At the DFT (r2SCAN) level, Co4FeGa (C2/m) shows an elongation of the Wulff polyhedron of 1.02, a flatness of the equilibrium crystal habit of 1.01, a surface energy weighted by Wulff facet area fractions of 2.179 J/m², a formation energy ΔEf for a 5 nm crystallite of 0.086 eV per atom and an ECS sphericity of 0.94.